Calculated properties

YMoSe3 in P3m1, +2.4% biaxial strain in the (0001) plane by PBE+D3(BJ) -> a-axis lattice constant 4.039 Å, c 9.310 Å, density ρ 5.324 g/cm3, ⟨dNN⟩ 2.566 Å, minimum distance from Mo to its nearest neighbors 2.430 Å, longest Mo–neighbour distance in the first coordination sphere 2.464 Å
Si2GeSn in P3m1 by DFT (LDA) (remark: doubtful: the k-mesh, or the interpolation on it, may be too coarse) -> density of states N(E) averaged over approximately EF ± 0.2 eV 0.076 states/eV per atom
W4S7Te in Cm by GLLB-SC -> directionally averaged hole effective mass (harmonic mean) 0.772 m_0
Ba3Fe2WO9 in P63mc by PBE+U -> formation energy -2.59 eV atom⁻¹
GeSi5N8 in I-4, +1.6% biaxial strain in the (001) plane by DFT-PBEsol -> relative change in the (001) interplanar spacing -1.759 %
VMoO5 in I4mm by DFT-PBEsol -> formation energy -2.08 eV atom⁻¹
BC8 Si by DFT (LDA) -> arithmetic mean of the Voigt and Reuss shear moduli 63.69 GPa, Hill-averaged Young's modulus 155.3 GPa, total energy with respect to the Cmcm structure 24.45 meV/atom, Poisson's ratio (Voigt–Reuss–Hill average) 0.220, theoretical Vickers hardness (Hv, empirical model) 9.618 GPa, polycrystalline P-wave velocity 8.212 km/s [experiment: Si (Fd-3m): shear modulus = 67 GPa (polycrystal, 298 K), longitudinal speed of sound = 9.101 km/s; Si (diamond, Fd-3m): Poisson's ratio = 0.22 (single crystal), Knoop hardness = 1150 kgf/mm² (300 K); Si (phase not stated): Young's modulus = 160 GPa (polycrystal, microscale structure)]
Pt4ZrSe10 in P-3m1 by DFT-PBE -> calculated band-gap energy 0.00 eV
BaSnNb2O6 in P4/mmm by MACE-MPA-0 (machine-learned potential) (remark: without LO-TO splitting) -> highest-frequency Γ mode without LO–TO splitting 457 1/cm
CuAlAsCl in R3m by PBE+D3(BJ) -> calculated band-gap energy 0.00 eV
Al3PAs2 in I-4m2, +3.6% uniaxial strain along [001], other dimensions held by GW (G0W0 from PBE) -> calculated band-gap energy 2.07 eV
Mn2InB2 in Cmmm by DFT-PBE -> density of states N(E) averaged over approximately EF ± 0.2 eV 0.687 states/eV per atom
Cs4CdPb3Br12 in Im-3m by DFT-r2SCAN -> a-axis lattice constant 11.68 Å, density ρ 4.635 g/cm3, ⟨dNN⟩ 3.122 Å
PbSnBi2 in P3m1, +1.5% biaxial strain in the (0001) plane by MS2 -> density of states N(E) averaged over approximately EF ± 0.2 eV 0.299 states/eV per atom
Al4PAs3 in Pc, on the lattice of Ga4PAs3 by DFT-PBEsol -> ⟨dNN⟩ 2.404 Å, average distance from the Al site to its 4 nearest neighbors 2.427 Å
LaNi2ZnSi in I4mm by DFT-PBEsol -> density of states N(E) averaged over approximately EF ± 0.2 eV 0.845 states/eV per atom
Li2Ge2O5 in Ccc2 by DFT-PBE -> calculated band-gap energy 2.93 eV
Fe3CoMnNi in P4mm by LDA (VWN) (remark: doubtful) -> total magnetic moment per atom 0.64 Bohr magnetons per atom
Ga3AsSb2 in Imm2 by DFT-PBEsol -> a-axis lattice constant 4.231 Å, b lattice parameter 12.67 Å, c 5.960 Å, density ρ 5.482 g/cm3, ⟨dNN⟩ 2.529 Å, minimum distance from As to its nearest neighbors 2.468 Å
InBNAs in R3m, on the lattice of GaBNAs by DFT (LDA) -> wavenumber of the lowest-lying optical phonon at the Brillouin zone centre (negative if imaginary) 91.73 1/cm
TiV3O6 in R3, +0.5% biaxial strain in the (0001) plane by HSEsol -> calculated band-gap energy 0.00 eV
FeAu2Ni in P4/mmm by DFT-PBEsol (remark: not the ground state) -> density of states N(E) averaged over approximately EF ± 0.2 eV 1.329 states/eV per atom, avg. Fermi velocity vF 2.076 10⁵ m/s, spin polarization near the Fermi level -76.54 %, highest spin magnetic moment among all atomic sites 2.999 μB
In2GaAlN4 in Pm, +2% biaxial strain in the (010) plane by PBE0@PBE -> calculated band-gap energy 2.21 eV
PtAu2 in I4/mmm by TPSS -> density of states N(E) averaged over approximately EF ± 0.2 eV 0.442 states/eV per atom, avg. Fermi velocity vF 7.826 10⁵ m/s